First-principles data

formula & space group & system & method & electronic density of states near the Fermi level (within about 0.4 eV) [states/eV per atom] \\
\hline
Pt$_{3}$Al & I4/mcm, no. 140 & Ga$_{Al}$, 1 in 8 & LDA & 0.515 \\